trigonal NaZr$_{2}$N$_{3}$ [P-3m1] by r2SCAN, of the electrons alone, at long wavelengths -> refractive index 2.703, birefringence Δn 0.776